Computed values

Task: estimate the r2SCAN ΔSCF on r2SCAN+rVV10 geometries result for a surface Ni atom (bonded to 4 Si, and to N of the adsorbate; 0.4 Å above the adsorbate-free surface's top heavy atom) beside intact adsorbed Ta(NMe2)5 on NiSi(010) (clean surface, Pnma indexing, b = shortest axis) (adsorbed at a surface density of 0.44 × 10¹⁴ per cm²) (remark: its lab check passed, but had no case like this; the thin slab distorts; the surface is metastable, as it has a lower form; at best metastable, as a reacted form is lower).
Answer: nickel 2p3/2 core-electron binding energy shift (ΔCEBE) from the same level in the substrate -0.80 eV, Ni 2p3/2 core-level shift excluding final-state screening, relative to the same line of the substrate -0.74 eV and final-state contribution to the Ni 2p3/2 core-level shift relative to the substrate peak -0.06 eV

Q: What does r2SCAN ΔSCF on r2SCAN+rVV10 geometries give for a Ni atom (in C3NiO3; bonded to 3 C, and to 3 W of the surface) of the adsorbed product of the step Ni(CO)4 → Ni(CO)3* + CO* on bare (110)-oriented tungsten surface (adsorbed at a surface density of 0.88 × 10¹⁴ per cm²) (remark: not checked against measurements; the product may have lower forms; less sure for a transition metal in a compound)?
A: The work-function-corrected Ni 2p3/2 binding energy shift vs. Ni with 4 bonded C neighbours in Ni(CO)4 vapour (Φ of the adsorbate-free surface added) is -3.43 eV, the Ni 2p3/2 binding-energy shift excluding final-state relaxation, with the pre-adsorption surface work function added (reference: Ni bonded to 4 C in gas-phase Ni(CO)4) is -0.83 eV and the final-state (FS) term of the Ni 2p3/2 CLS (ref. Ni bound to 4 C in Ni(CO)4 gas, adsorbate-free surface WF added) is -2.60 eV.

Task: estimate the r2SCAN ΔSCF on r2SCAN+rVV10 geometries result for a surface Ni atom (bonded to 9 Ni, and to Mo of the adsorbate; 0.2 Å below the adsorbate-free surface's top heavy atom) beside the adsorbed product of the step MoCl5 → MoCl4* + Cl* on bare (111)-oriented nickel surface (adsorbed at a surface density of 1.20 × 10¹⁴ per cm²) (remark: its lab check passed, but had no case like this; the product may have lower forms; about the mean of a spin-split line).
Answer: nickel 2p3/2 core-electron binding energy shift (ΔCEBE) from the same level in the substrate 0.29 eV, Ni 2p3/2 core-level shift excluding final-state screening, relative to the same line of the substrate -0.05 eV and final-state contribution to the Ni 2p3/2 core-level shift relative to the substrate peak 0.34 eV